Computed values

| crystal | case | theory | remark | E$_{seg}$ at the most favorable segregation site, relative to a substitutional site in bulk Cu (negative if bound) [eV] |
|---|---|---|---|---|
| palladium at the Σ9 (114)[1-10] symmetric tilt grain boundary in fcc copper | one segregated atom for every 1.08 nm² of boundary | RPBE | the same calculation in r2SCAN missed its lab check | -0.25 |